- caesium nickel bromide (CsNiBr₃) (P6₃/mmc), (11-20) surface, t_film = 11.1 Å: DFT-LDA largest on-site spin moment 1.339 μB
- Zr₆ZnSb₂ (P-62m): OFR2 (remark: doubtful: it includes the strain energy of another functional's geometry) E_f -0.59 eV atom⁻¹
- Rb2NaNbOF5 (I4mm), neutral F vacancy (2-fold site), 30-atom cell, from the pure elements: HSE06 hybrid DFT (remark: doubtful: it includes the strain energy of another functional's geometry) formation energy E_f 6.47 eV
- LiH₃NI (P2₁), neutral hydrogen monovacancy (V_H) (site 1 of 3), simulation box of 24 atoms: PBE0 (remark: doubtful) calculated widest gap in the density of states around EF 3.348 eV